## triclinic TiBrCl3 [P1, No. 1]
r²SCAN+D3(BJ) results
average Br nearest-neighbor distance: 2.417 Å

## monoclinic SnPBr [Cm, No. 8]
GGA-PBEsol results
average Br nearest-neighbor distance: 2.760 Å

## orthorhombic Rb2SnBr3Cl3 [Fmm2, No. 42]
GGA-PBE results
average Br nearest-neighbor distance: 2.641 Å

## monoclinic yttrium tantalum bromide (YTaBr8) [P2, No. 3]
PBE+D3(BJ) results
average Br nearest-neighbor distance: 2.562 Å

## orthorhombic K2PdBrCl3 [Amm2, No. 38]
GGA-PBEsol results
average Br nearest-neighbor distance: 2.416 Å